Computed values

Formula, Case, Theory, Silver 5s content of the orbital vacated by vertical electron removal [%], Residual weight of the vertically ionized orbital after projecting out the occupied free-atom shells [%], "r_rms (ionized orbital, vertical ionization) [Å]"
gaseous Ag(NH3), name: amminesilver, ωB97M-V//ωB97X-D3(BJ), 89, 5, 2.0